Compound & Symmetry & Theory & Result \\
\hline
Co2PdSiO4 & #42 & r²SCAN & unit cell dimension a 6.605 Å; unit-cell parameter b 6.640 Å; c-axis length 8.542 Å; mass per unit volume 5.610 g/cc; ⟨dNN⟩ 1.792 Å; minimum first-shell distance around O 1.632 Å \\
Hf2VSSe5 & P3m1 & MS2 & average DOS within approximately ±0.2 eV of the Fermi level 0.259 states/eV per atom; spin polarisation in the vicinity of the Fermi level 64.29 %; maximum site-projected spin moment 1.452 Bohr magnetons \\